First-principles data

Compound & Symmetry & Case & Theory & Result \\
\hline
Li₂MnTeO₆ & C2, monoclinic & Te_Li (q = 0) (6-fold site), 30-site supercell & RS-DDH & calculated gap between filled and empty levels 2.431 eV; net spin moment of the cell 10 μB; largest spin moment on one atom 3.699 μB \\
B1 indium nitride & - & F_N, 12.5% F doping & r2SCAN & calculated gap between filled and empty levels 0.000 eV \\
Mg₂Cd₂Se₃Te & C2, monoclinic & Sb_Se (site 2 of 2), substituted fraction x = 1/12 & HISS & calculated gap between filled and empty levels 1.135 eV \\
SnSi₃ & P-4m2, tetragonal & Ga_Sn (site 2 of 2), substituted fraction x = 1/6 & r2SCAN & calculated gap between filled and empty levels 0.000 eV \\
InGa₅P₆ & P2, monoclinic & V_P (q = 0) (next to 3 Ga and 1 In), 24-site supercell & r2SCAN & calculated gap between filled and empty levels 0.000 eV \\
Ga3NAs2 & C2221 & Pb substituting for Ga (next to 2 N), 1 in 12 & LDA & calculated gap between filled and empty levels 0.000 eV \\
In7P2As2Sb3 & R3m & Ga substituting for In (site 6 of 7), 3.57% Ga & rev-vdW-DF2 & calculated gap between filled and empty levels 0.000 eV \\
GeSb4Se7 & P-3m1 & Br substituting for Se (site 3 of 4), 1 in 28 & rVV10 & calculated gap between filled and empty levels 0.000 eV \\
In₅AlAs₄Sb₂ & P1, triclinic & Bi_Sb (next to 1 Al and 3 In), substituted fraction x = 1/4 & HSE06 & calculated gap between filled and empty levels 0.070 eV \\
AgC₄NH₃I & P-1, triclinic & Ga_C (site 3 of 4), substituted fraction x = 1/16 & DSH & calculated gap between filled and empty levels 2.612 eV; net spin moment of the cell 1 μB; largest spin moment on one atom 0.273 μB \\
Sn₄SeTe₃ & P2/c, monoclinic & N_Se, substituted fraction x = 1/4 & TM & calculated gap between filled and empty levels 0.000 eV \\
zincblende magnesium selenide & - & Rh_Mg, 12.5% Rh doping & r²SCAN+SOC & calculated gap between filled and empty levels 0.677 eV \\
SnHg₃Se₄ & I-42m, tetragonal & Al_Sn, substituted fraction x = 1/4 & PBEsol & calculated gap between filled and empty levels 0.000 eV \\
CdAlBiTe & R3m & Br substituting for Te, 1 in 7 & vdW-DF2 & calculated gap between filled and empty levels 0.000 eV \\
Au₂ZnAt₄ & P-42m, tetragonal & Mg_Au, substituted fraction x = 1/8 & PBEsol & calculated gap between filled and empty levels 0.000 eV \\
BaInSb & Pnma & Si substituting for Sb, 1 in 8 & PBEsol & calculated gap between filled and empty levels 0.000 eV \\
wurtz-stannite Ag₂CdSiS₄ & - & As_S (site 1 of 3), substituted fraction x = 1/16 & HSE06 & calculated gap between filled and empty levels 0.949 eV; net spin moment of the cell 1 μB; largest spin moment on one atom 0.311 μB \\
L12 Pd3Sn & Pm-3m & Mn substituting for Pd, 1 in 24 & HSE06 & calculated gap between filled and empty levels 0.000 eV; largest spin moment on one atom 4.493 μB \\
Pb₅SnSe₆ & P-3m1, trigonal & V_Pb (q = 0) (site 1 of 3), 36-site supercell & SG4 & calculated gap between filled and empty levels 0.000 eV \\
β-indium monoselenide & - & Si_In, substituted fraction x = 1/16 & r²SCAN-L & calculated gap between filled and empty levels 0.000 eV \\
Cd2Sn2AsSb3 & C2 & - & HSE06 & calculated gap between filled and empty levels 0.099 eV \\
CaCuPtO₄ & Imma, orthorhombic & V_Cu (q = 0), 28-site supercell & HSE06 & calculated gap between filled and empty levels 0.895 eV; net spin moment of the cell 1 μB; largest spin moment on one atom 0.742 μB \\
CaMgGe & P4/nmm, tetragonal & Sb_Ge, substituted fraction x = 1/8 & LDA & calculated gap between filled and empty levels 0.000 eV \\
Ge₁₁Si₅ & Cm, monoclinic & Sb_Ge (site 8 of 11), substituted fraction x = 1/33 & WC & calculated gap between filled and empty levels 0.000 eV \\